Simulation summary

compound, symmetry, system, theory, remark, result
amorphous Ta2O5 with 4.7×10¹⁴ OH/cm², -, "reaction O-H* + RuCp2 → O-Ru(C5H5)* + CpH (RuCp2 = bis(cyclopentadienyl)ruthenium), 1.27 nm² periodic slab, gas held at 10 Pa", transition-state theory on optB88-vdW//r2SCAN+rVV10, not checked against measurements; one patch of a glass that a learned potential made; the slab has a lower form, Arrhenius activation energy of desorption of the gaseous product (250 °C) 1.34 eV; log10 of the rate constant of desorption of the gaseous product in s⁻¹ (250 °C) 5.3
wurtzite Ga0.75Sc0.25N containing 2.08 at.% lanthanum relative to total cations, -, "unstressed, disorder represented by a single Ga35Sc12LaN48 quasirandom cell", PBEsol, not checked against measurements, longitudinal sound speed along c at open circuit 7.03 km/s
α-Al2O3, R-3c, "C on O's site next to N on O's site, charge +3, atom: C with 1 N at 1.29 Å, 1 O at 1.47 Å and 2 Al at 2.18 to 2.22 Å, part of the defect", PBEsol ΔSCF on r2SCAN geometries, "such values missed their lab check; less sure, as charge may have moved towards the hole", core-level C 1s binding-energy shift (relative to C on Al's site at charge +1) -2.62 eV
Ru(0001) with adsorbed RuH(PF2)2, -, -, rev-vdW-DF2, "some starts fell apart, so it may be short-lived", shortest bond from adsorbate Ru to surface Ru 2.53 Å; shortest bond from adsorbate P to surface Ru 2.28 Å; shortest bond from adsorbate H to surface Ru 1.77 Å; longest Ru-P bond length within the adsorbate 2.30 Å; longest F-P bond length within the adsorbate 1.62 Å; Ru-H bond length within the adsorbate 1.93 Å
wurtzite GaN co-doped with Li (8.33% of cation sites) and Si (16.7% of cation sites), -, "zero stress, one Ga36Si8Li4N48 special quasirandom structure (SQS), single-domain", HSE06, the same calculation in r2SCAN+rVV10 missed its lab check, "piezoelectric constant d33 2.6 pm/V; piezoelectric constant d31 -1.3 pm/V; piezoelectric constant d15 -2.7 pm/V; piezoelectric constant d33,f of a clamped film (along c) 2.02 pm/V"
amorphous In-Ga-Zn oxide (In:Ga:Zn = 3:1:1), -, "O atom (bonded to 3 In and 1 Ga; 3.94 Å from the defect) at interstitial H (charge -1; as a hydroxyl; nearest metals In at 2.7 Å, In at 2.7 Å, In at 3.0 Å, In at 3.3 Å and In at 3.5 Å)", LAK on r2SCAN geometries, "such values missed their lab check; a learned potential made the glass; it may ionize in a larger cell; metals trap two of the electrons, and in HSE06 such forms are almost never as stable as charge +1", quadrupole coupling C_Q of ¹⁷O -1.61 MHz
surface reaction TiBr2_ads + H_ads → TiBr_ads + HBr_ads on Al-terminated Al3Ti(110), -, -, optB88-vdW//rev-vdW-DF2, the same calculation in rev-vdW-DF2 missed its lab check, activation barrier from the separately adsorbed reactants 2.18 eV
gas-phase reaction LaCp3(PH3) → LaCp3 + PH3, -, -, r2SCAN-D4//PBE0-D3(BJ), not checked against measurements, bond dissociation enthalpy at 298 K 48.0 kJ/mol